hybrid DFT (HSE06) run on Al₈SbAs₇ in F4̄3m, No. 216, F at an interstitial site (Fᵢ), alloy with an ordered atomic arrangement finished: shortest F–Al separation, defect charge +1 = 1.74 Å, shortest F–Al separation, defect charge 0 = 1.94 Å